Calculated properties

DFT-PBEsol gives AlBNAs (space group #160) (-3% biaxial strain in (0001), no Poisson relaxation) an average nearest-neighbor distance of 1.762 Å, a shortest N–X distance (X in the first shell) of 1.567 Å and a maximum first-shell bond length around nitrogen of 1.567 Å.